Computed values

Compound & Symmetry & Functional & Result & measured \\
\hline
V6CoGa & F4132 & r²SCAN & density 7.02 g/cm³; energy above competing phases 40 meV/atom; cohesive energy 4.63 eV/atom; states at Fermi level 1.22 per eV per atom & - \\
PtSiTi & F-43m, cubic & r²SCAN & density 8.91 g/cm³; energy above competing phases 12 meV/atom; cohesive energy 6.07 eV/atom & - \\
H$_{4}$LiPd$_{2}$ & Cmcm, orthorhombic & r²SCAN & density 6.44 g/cm³; energy above competing phases 36 meV/atom; cohesive energy 2.95 eV/atom; states at Fermi level 0.08 per eV per atom & - \\
Co$_{3}$Cu$_{3}$S$_{8}$ & R-3m, rhombohedral & r²SCAN & density 4.82 g/cm³; energy above competing phases 35 meV/atom; cohesive energy 3.95 eV/atom; states at Fermi level 0.51 per eV per atom & - \\
GeHgTe$_{4}$Zn & I-4, tetragonal & r2SCAN+rVV10 & density 6.27 g/cm³; energy above competing phases 22 meV/atom; cohesive energy 2.56 eV/atom & - \\
AlCs$_{5}$O$_{4}$ & C2/c, monoclinic & r²SCAN & density 4.67 g/cm³; energy above competing phases 56 meV/atom; cohesive energy 3.59 eV/atom & - \\
Ca$_{2}$F$_{2}$Te$_{4}$Y$_{3}$ & P-3m1, trigonal & r2SCAN+rVV10 & density 5.35 g/cm³; energy above competing phases 86 meV/atom; cohesive energy 4.95 eV/atom; states at Fermi level 0.36 per eV per atom & - \\
TiCu2H3 & P4/nmm & r²SCAN & density 6.15 g/cm³; energy above competing phases 90 meV/atom; cohesive energy 3.43 eV/atom; states at Fermi level 0.17 per eV per atom & - \\
AuLiSn & P6$_{3}$/mmc, hexagonal & r²SCAN & density 9.24 g/cm³; energy above competing phases 0 meV/atom; cohesive energy 3.18 eV/atom; states at Fermi level 0.25 per eV per atom & - \\
GaNa$_{3}$O$_{4}$V$_{2}$ & C2/m, monoclinic & r²SCAN & density 4.07 g/cm³; energy above competing phases 57 meV/atom; cohesive energy 4.58 eV/atom; states at Fermi level 0.21 per eV per atom & - \\
Na$_{3}$P & Fm-3m, cubic & r²SCAN & density 1.99 g/cm³; energy above competing phases 52 meV/atom & Na3P (Na3As type, P63/mmc): density 1.74 g/cm³ (298 K) \\
Ba$_{2}$Sb$_{4}$Si & P-1, triclinic & r²SCAN & density 5.43 g/cm³; energy above competing phases 85 meV/atom; cohesive energy 3.39 eV/atom; states at Fermi level 0.04 per eV per atom & - \\
Bi$_{2}$CF$_{4}$O$_{3}$ & Ama2, orthorhombic & rev-vdW-DF2 & density 6.99 g/cm³; energy above competing phases 11 meV/atom & - \\
CdZnSb4O8 & P2 & r2SCAN+rVV10 & density 6.01 g/cm³; cohesive energy 4.09 eV/atom & - \\
BiCu & Pmma, orthorhombic & r2SCAN+rVV10 & density 10.45 g/cm³; energy above competing phases 78 meV/atom; cohesive energy 3.26 eV/atom; states at Fermi level 0.29 per eV per atom & - \\
Cu$_{4}$Sn$_{2}$Sr & I4/mcm, tetragonal & r²SCAN & density 7.43 g/cm³; energy above competing phases 34 meV/atom; cohesive energy 3.65 eV/atom; states at Fermi level 0.29 per eV per atom & - \\
Cr$_{2}$CuTe$_{4}$ & Fd-3m, cubic & r²SCAN & density 6.40 g/cm³; energy above competing phases -32 meV/atom; cohesive energy 3.25 eV/atom; states at Fermi level 0.34 per eV per atom & density 6.67 g/cm³ (spinel) \\
Dy2FeB6 & Pmma & r²SCAN & density 8.00 g/cm³; energy above competing phases 34 meV/atom; states at Fermi level 0.06 per eV per atom & - \\
COTi$_{2}$ & R-3m, rhombohedral & r²SCAN & density 5.14 g/cm³; energy above competing phases -9 meV/atom; cohesive energy 6.90 eV/atom; states at Fermi level 0.41 per eV per atom & - \\
Al$_{2}$IrMg & P4$_{2}$/mnm, tetragonal & HSE06 & density 6.30 g/cm³; energy above competing phases 18 meV/atom & - \\
MgTa9MoGa & P3c1 & r²SCAN & density 14.26 g/cm³; energy above competing phases 134 meV/atom; cohesive energy 6.80 eV/atom; states at Fermi level 0.81 per eV per atom & - \\
Ge$_{4}$NdO$_{12}$Sr$_{3}$ & Im-3m, cubic & r2SCAN+rVV10 & density 6.53 g/cm³; energy above competing phases 76 meV/atom; states at Fermi level 0.04 per eV per atom & - \\
HgI$_{2}$O$_{6}$ & P2$_{1}$, monoclinic & r2SCAN+rVV10 & density 6.56 g/cm³; energy above competing phases -76 meV/atom; cohesive energy 2.70 eV/atom & - \\
RhSb$_{3}$Ti$_{5}$ & P6$_{3}$/mcm, hexagonal & PBEsol & density 7.48 g/cm³; energy above competing phases 56 meV/atom; states at Fermi level 0.98 per eV per atom & - \\